{"formula": "CeCuOTe", "sg": "P4/nmm", "case": "(100) surface, 8.1 Å film", "xc": "DFT (PBEsol)", "computed energy band gap [eV]": 0.0}
{"formula": "RhCo(10-10)", "sg": "P-3m1", "case": "6.8 Å slab", "xc": "DFT (PBEsol)", "computed energy band gap [eV]": 0.0}
{"formula": "TaNb4Se4", "sg": "I4/m", "xc": "SCAN+rVV10", "computed energy band gap [eV]": 0.0}
{"formula": "AgZnGaSe3(010)", "sg": "Cm", "case": "6.0 Å slab", "xc": "hybrid DFT (HSE06)", "computed energy band gap [eV]": 2.5}
{"formula": "Sn2Si3Ge", "sg": "P21", "xc": "hybrid DFT (HSE06)", "computed energy band gap [eV]": 0.3}
{"formula": "HfB2", "case": "(10-11) slab, approx. thickness 15 Å, Zr instead of the outermost Hf", "xc": "DFT (r2SCAN)", "computed energy band gap [eV]": 0.0}
{"formula": "Mg3Y3Zn2Al", "sg": "P-62m", "case": "(10-10) surface, 13.1 Å film", "xc": "DFT (r2SCAN)", "computed energy band gap [eV]": 0.0}
{"formula": "Na2LiRhH6(110)", "sg": "Fm-3m", "case": "10.2 Å slab", "xc": "hybrid DFT (HSE06)", "computed energy band gap [eV]": 4.1}
{"formula": "TiV2Mo", "sg": "F-43m", "case": "(110) surface, 8.6 Å film", "xc": "hybrid DFT (HSE06)", "computed energy band gap [eV]": 0.0}
{"formula": "In4AlP2Sb3", "sg": "C2", "xc": "DFT (PBEsol)", "computed energy band gap [eV]": 0.2}
{"formula": "K2MnI5(100)", "sg": "I4mm", "case": "8.3 Å slab", "xc": "hybrid DFT (HSE06)", "computed energy band gap [eV]": 0.9}
{"formula": "MgPtAgGa(110)", "sg": "F-43m", "case": "11.1 Å slab", "xc": "HISS", "computed energy band gap [eV]": 0.0}
{"formula": "YbB6(110)", "sg": "Pm-3m", "case": "8.7 Å slab", "xc": "N12-SX", "remark": "4f levels left out", "computed energy band gap [eV]": 0.0, "lab value": "bulk YbB6 (Pm-3m): band gap = 0.3 eV (approximate, between B 2p valence and Yb 5d conduction states)"}
{"formula": "MgYPdAu", "sg": "F-43m", "case": "(110) surface, 4.8 Å film", "xc": "hybrid DFT (HSE06)", "computed energy band gap [eV]": 0.0}
{"formula": "Sr3CaZr4O12", "sg": "P-42m", "xc": "TPSS", "computed energy band gap [eV]": 3.9}
{"formula": "CsScS2(11-20)", "sg": "R3m", "case": "13.4 Å slab", "xc": "r²SCAN+rVV10+SOC", "computed energy band gap [eV]": 2.1}
{"formula": "WRuNiSi3", "sg": "R3m", "xc": "BEEF-vdW", "computed energy band gap [eV]": 0.2}
{"formula": "ordered Sn0.5Ge0.5Se", "sg": "P21/c", "xc": "HISS", "computed energy band gap [eV]": 1.5}
{"formula": "GdPdSb2", "sg": "P4/nmm", "xc": "hybrid DFT (HSE06)", "computed energy band gap [eV]": 0.0}
{"formula": "NbCu2", "sg": "I4/mmm", "xc": "DFT (r2SCAN)", "computed energy band gap [eV]": 0.0}
{"formula": "LaCoPdP2", "case": "(110) film, about 8 Å thick ({100} on the underlying tetragonal axes)", "xc": "hybrid DFT (HSE06)", "computed energy band gap [eV]": 0.0}
{"formula": "MoCu5(110)", "sg": "P4/mmm", "case": "9.0 Å slab", "xc": "HSE12s", "computed energy band gap [eV]": 0.0}
{"formula": "MgCd2Hf3N6", "sg": "P31m", "xc": "N12-SX", "computed energy band gap [eV]": 3.0}
{"formula": "CaO2(001)", "sg": "Immm", "case": "6.8 Å slab", "xc": "DFT (PBEsol)", "computed energy band gap [eV]": 1.5}
{"formula": "Ca", "case": "(0001) film, about 13 Å thick, with Cd for the outermost Ca", "xc": "DFT (r2SCAN)", "computed energy band gap [eV]": 0.0}
{"formula": "BiSbS3", "sg": "C2/m", "xc": "GW (G0W0@HSE06)", "computed energy band gap [eV]": 1.2}
{"formula": "La2Pt2In(100)", "sg": "P4/mbm", "case": "7.8 Å slab", "xc": "DFT (r2SCAN)", "computed energy band gap [eV]": 0.0}
{"formula": "NiCu4Al5", "sg": "P4/mmm", "case": "(101) surface, 8.7 Å film", "xc": "r²SCAN+rVV10", "computed energy band gap [eV]": 0.0}
{"formula": "K4ThSe4", "sg": "P-1", "xc": "hybrid DFT (HSE06)", "computed energy band gap [eV]": 2.7}
{"formula": "HfZr2Ag(110)", "sg": "P4/mmm", "case": "6.7 Å slab", "xc": "DFT (PBEsol)", "computed energy band gap [eV]": 0.0}
{"formula": "Sn2Zr3Se8(110)", "sg": "C2/m", "case": "20.0 Å slab", "xc": "DFT (r2SCAN)", "computed energy band gap [eV]": 0.9}
{"formula": "Ge3Si", "sg": "P21/m", "xc": "LAK", "computed energy band gap [eV]": 0.6}